We ran MACE-MPA-0 (machine-learned potential) on tetragonal NiCdInZn [P4mm] and found that its B_0 is 76 GPa.